Simulation summary

With optB86b-vdW on r2SCAN geometries, we obtain for dissolved Ga in Re [P63/mmc] (remark: the same calculation in r2SCAN missed its lab check on differences between solutes) an equilibrium activation energy of diffusion by vacancies, from its most stable site of 4.82 eV. Calculations on Be dissolved in Ag [#225] with r²SCAN (remark: this method missed its lab check on differences between solutes) yield an equilibrium activation energy of diffusion by vacancies, from its most stable site of 1.12 eV. Calculations on Mg dissolved in Zr [#194] with optB86b-vdW on r2SCAN geometries (remark: the same calculation in r2SCAN missed its lab check on differences between solutes) yield an equilibrium activation energy of diffusion by vacancies, from its most stable site of 2.81 eV. With RPBE on r2SCAN geometries, we obtain for dissolved Sb in Mo [Im-3m] (remark: the same calculation in r2SCAN missed its lab check on differences between solutes) an equilibrium activation energy of diffusion by vacancies, from its most stable site of 3.81 eV.